{"compound": "ZnO", "space_group": "P63mc, no. 186", "system": "aluminum on the zinc sublattice at a threading mixed dislocation with b = 1/3⟨11-23⟩, slip vector 1/3⟨11-23⟩, slip plane (1-100), line sense [0001], minimum-energy core found, single defect in a cell 10.4 Å long along the line", "method": "r2SCAN meta-GGA", "shortest interatomic distance to Al at the core in charge state +1 [Å]": 1.74, "net atomic charge of Al at the dislocation core from Löwdin population analysis, charge state +1 [e]": 1.04, "separation between the most favourable binding site and the centre of the dislocation core in charge state +1 [Å]": 4.3, "ΔV/V (Voronoi) of its most favorable site in the clean core (q = +1) [%]": -6.5}